{"formula": "ferroelectric orthorhombic HfO2", "case": "interstitial P atom (P_i)", "xc": "r2SCAN with HSE06 band edges", "remark": "a lower state may be missing; an unsure finite-size correction; the host's gap may be too narrow", "(5+/3+) thermodynamic transition level above the valence band edge [eV]": 2.33, "(5+/3+) thermodynamic transition level below the conduction band edge [eV]": 3.76}